Calculated properties

r2SCAN run on Sb3Sn3Y10 (space group P-62m) finished: bulk modulus = 68 GPa
G0W0 from r2SCAN run on Hf2TiN (space group Immm) finished: excited-electron lifetime at 2 eV from one-shot GW = 4.0 fs, inelastic mean free path (IMFP) of 2 eV electrons from G₀W₀ = 1.4 nm, inelastic mean free path (IMFP) of 5 eV electrons from G₀W₀ = 0.4 nm, G0W0 hole lifetime at 2 eV = 3.5 fs, hot-hole inelastic mean free path λ_h at 2 eV from one-shot GW = 1.01 nm
r2SCAN, with independent particles run on BiCa3O6 (space group R-3) finished: k_film(248 nm) = 0.15, real part of the film's complex refractive index at 248 nm = 1.65
G0W0 from r2SCAN run on IrTe2 (space group P-3m1) finished: excited-electron lifetime at 2 eV from one-shot GW = 14.1 fs, inelastic mean free path (IMFP) of 2 eV electrons from G₀W₀ = 7.6 nm, inelastic mean free path (IMFP) of 5 eV electrons from G₀W₀ = 2.2 nm, G0W0 hole lifetime at 2 eV = 3.6 fs, hot-hole inelastic mean free path λ_h at 2 eV from one-shot GW = 1.1 nm